{"formula": "monoclinic barium bismuth oxide", "sg": "C2/m, monoclinic", "case": "point defect K_Ba, substitution level 1/6", "xc": "DFT-PBEsol", "density of states N(E) averaged over approximately EF ± 0.4 eV [states/eV per atom]": 0.126}
{"formula": "CaBaSi", "sg": "Pnma, orthorhombic", "xc": "DFT-PBEsol", "mean atomic volume [A^3/atom]": 32}
{"formula": "Al2Ag2Co", "sg": "I4mm, tetragonal", "case": "point defect In_Al (12-fold site), substitution level 1/10", "xc": "r2SCAN+rVV10", "substitution energy [eV]": 0.3}
{"formula": "In6NP5", "sg": "Pmm2, orthorhombic", "case": "point defect Sn_In (site 4 of 4), substitution level 1/12", "xc": "r2SCAN+rVV10", "remark": "doubtful", "substitution energy [eV]": 0.9}
{"formula": "InGaSSe", "sg": "C2/m", "case": "Ge substituting for Ga, 1 in 6", "xc": "r2SCANh", "computed E_gap (HOMO-LUMO) [eV]": 0.584, "net spin magnetic moment per cell [μ_B]": 1, "largest on-site spin moment [μ_B]": 0.197}
{"formula": "Bi2MgBa2(110) surface", "sg": "Cmc2_1, orthorhombic", "case": "4.8 Å thick layer", "xc": "DFT (LDA)", "remark": "doubtful: it includes the strain energy of another functional's geometry", "γ_surf [J/m²]": 0.7}
{"formula": "GaAg6Au5", "case": "thin film exposing the (001) face, ~12 Å thick ({110} of the parent tetragonal lattice), outermost Ag replaced by Li", "xc": "DFT-HSE06", "remark": "doubtful", "density of states N(E) averaged over approximately EF ± 0.2 eV [states/eV per atom]": 0.272}
{"formula": "BiNbO4 (bismuth orthoniobate)", "sg": "P-1, triclinic", "case": "point defect Mo_Nb (site 2 of 2), substitution level 1/4", "xc": "r2SCAN+D3(BJ)-ATM", "substitution energy [eV]": 3.5}
{"formula": "HgAg2GeS2Se2", "sg": "C2, monoclinic", "case": "point defect Ga_Hg, substitution level 1/4", "xc": "r2SCAN+rVV10", "remark": "doubtful", "net spin magnetic moment per cell [μ_B]": 0.235, "largest on-site spin moment [μ_B]": 0.024}
{"formula": "Ni4Pt2Mn", "sg": "P-1, triclinic", "xc": "DFT-r2SCAN", "magnetic moment per atom [μB per atom]": 1.1}
{"formula": "GaB2P3", "sg": "P3m1, trigonal", "xc": "DFT-HSE06", "computed maximum bandgap in the neighbourhood of the Fermi energy [eV]": 0.516, "computed E_gap (HOMO-LUMO) [eV]": 0.516}
{"formula": "SrLa4Pt4", "sg": "I4/m", "case": "(100) surface, 4.8 Å film", "xc": "DFT-PBEsol", "density of states N(E) averaged over approximately EF ± 0.2 eV [states/eV per atom]": 0.781}